Task: estimate the r²SCAN result for BaMo3Sb3 [P63/m] (element: Sb).
Answer: principal component of the electric field gradient at the antimony nucleus 16.00 10²¹ V/m², EFG asymmetry parameter η at Sb 0.25, ¹²¹Sb quadrupole coupling constant 210.1 MHz and highest nuclear quadrupole resonance frequency of ¹²¹Sb 62.3 MHz